Calculated properties

HSEsol+SOC predicts that strontium platinum oxide (SrPtO$_{3}$) in #148 has a calculated bandgap of 3.03 eV. PET-MAD-S 1.6+D3(BJ) (machine-learned potential) predicts that CuInSnTe$_{2}$Se$_{2}$ in #1 has a transverse sound velocity v$_{t}$ of the polycrystalline aggregate of 1.748 km s⁻¹ and a Debye characteristic temperature from elastic data of 188.3 K. rVV10 gives a freestanding sheet of tantalum selenide (Ta$_{2}$Se) in #129 (3 ML) a cleavage energy of 0.63 J/m2. AM05 gives a (110) thin film of MnAu$_{2}$Zn intermetallic (around 9 angstroms thick, outermost gold swapped out for platinum) a net spin moment of 1.06 μ_B/atom. r²SCAN+D3(BJ)-ATM gives a neutral H interstitial defect (H$_{i}$) in Na$_{3}$POS$_{3}$ in #36 (32-atom cell, μ$_{i}$ = μ$_{i}$(pure element)) (remark: doubtful: it includes the strain energy of another functional's geometry) a ΔE$_{f}$ of 1.74 eV. PBEsol gives a neutral vacant Ga site (VGa) in indium gallium aluminum arsenide (In$_{3}$Ga$_{4}$AlAs$_{8}$) in #38 (calculated in a cell of 32 atoms) a mean radial displacement of the defect's first coordination shell (positive outward) of -0.249 angstrom and a largest displacement magnitude among host-lattice atoms of 0.441 angstrom. MS1 gives Ga at the Si position (GaSi) in iridium silicide (Ir$_{2}$Si) in #62 (site fraction 1/8) (remark: doubtful: it includes the strain energy of another functional's geometry) a substitution energy of 0.60 eV. r2SCAN gives CaMgSc$_{2}$Zn$_{4}$ intermetallic in #166 a formation energy per atom of -0.26 eV atom⁻¹.